DFT results

compound	space group	case	functional	result
IrInCoS4	I-42d	-	r2SCAN+rVV10	enthalpy of formation -0.59 eV atom⁻¹
InBi2NaSe4(01-18) surface	R-3m	-	r2SCAN+rVV10	γ_surf 0.35 J m-2
CsGeI3	P212121	-	r²SCAN	density 4.41 g cm⁻³; decomposition energy (negative if stable) 13 meV/atom; atomization energy per atom 2.59 eV atom⁻¹
PdC	P1	-	r2SCAN+rVV10	volume 12.1 Å³ per atom
Al5Au3Mg	Imm2	-	r²SCAN	volume 18.6 Å³ per atom
Sn4Ni4Ta3(211) surface	I-42m	spin-paired calculation	r²SCAN	γ_surf 1.91 J m-2
K2O	Fddd	-	HSE06	theoretical min. direct gap 3.05 eV
NbOsO4	C2/m	-	r²SCAN	total magnetic moment per atom 0.00 Bohr magnetons per atom
Ni4BaO8	P-3m1	-	r2SCAN+U	volume 13.2 Å³ per atom
Y2AgCuO4	R-3m	-	r²SCAN	enthalpy of formation -2.54 eV atom⁻¹
YGe3N5	Pna21	-	r²SCAN	theoretical min. direct gap 2.89 eV
Mn4NbTiSb2(112) surface	P4/mmm	-	r²SCAN	work function 4.11 eV
Mn7Li5O16	P2/m	-	r2SCAN+U	volume 9.7 Å³ per atom
Th10Hf5TiO32	P2	-	r²SCAN	r2SCAN electronic dielectric constant 4.51
BiCs3Te3	P213	-	r2SCAN+rVV10	enthalpy of formation -0.99 eV atom⁻¹
Au5BO4	P-1	-	r²SCAN	total magnetic moment per atom 0.00 Bohr magnetons per atom
YCuS2	P3m1	(01-12) surface	r²SCAN	γ_surf 0.54 J m-2
Sn2TaO6	P2/c	-	r2SCAN+rVV10	total magnetic moment per atom 0.00 Bohr magnetons per atom
WMo2N3	Cm	-	r²SCAN	volume 10.8 Å³ per atom
Sn4C	P6/m	-	r²SCAN	density 6.59 g cm⁻³; decomposition energy (negative if stable) 138 meV/atom; atomization energy per atom 3.99 eV atom⁻¹; Fermi-level density of states 0.43 per eV per atom
Ni4MnMg(110) surface	F-43m	-	r²SCAN	work function 4.12 eV
Sb3S4	P21/c	-	r2SCAN+rVV10	density 4.54 g cm⁻³; decomposition energy (negative if stable) 8 meV/atom; atomization energy per atom 3.25 eV atom⁻¹
Sc9B	R-3m	-	r²SCAN	enthalpy of formation -0.13 eV atom⁻¹
Ti15YO24	Cm	-	r2SCAN+U	volume 11.6 Å³ per atom
Ag2Ti3Ge3	C2/m	-	r²SCAN	total magnetic moment per atom 0.00 Bohr magnetons per atom
Ni3Mo4Si5(311) surface	Amm2	spin-paired calculation	r²SCAN	γ_surf 1.96 J m-2
Th3ScP2O3N	Imm2	-	HSE06	theoretical min. direct gap 1.15 eV
Hf2V3MnH2	C2/m	-	r²SCAN	modulus of elasticity in shear 75 GPa; E 189 GPa
ZrGdO4	P1	-	r²SCAN	theoretical band gap Eg 3.85 eV
ZnPa2Si2	P4/mbm	-	r²SCAN	modulus of elasticity in shear 74 GPa; E 183 GPa
Zr3Fe3BeSi2	P-62m	-	r²SCAN	density 6.14 g cm⁻³; atomization energy per atom 5.43 eV atom⁻¹; Fermi-level density of states 0.394 per eV per atom
InNiBaO4	P21/c	-	r2SCAN+U	density 6.96 g cm⁻³; decomposition energy (negative if stable) 89 meV/atom; Fermi-level density of states 0.12 per eV per atom